Calculated properties

| Crystal | Case | Method | Remark | ΔE‡ (relative to the separated gas molecule and glass) [eV] | E_TS − E(lowest state of the molecule beside the bond) [eV] |
|---|---|---|---|---|---|
| amorphous SiOCN network in which 11% of the atoms are hydrogen (simulation cell Si40O40N18C10H14) | reaction Si-O + H2S → Si-SH + H-O of one molecule with one Si-O bond, for cleavage of one 1.63 Å bond selected for a low transition-state energy, where the attacked Si has 4 O neighbors and the departing O has 2 Si neighbors, with an Si–O–Si angle of 156° | r²SCAN+rVV10 | barely checked against measurements; the glass is a bond-switching model; probably about 0.2 eV too low, to judge by coupled cluster on molecules | 0.98 | 1.54 |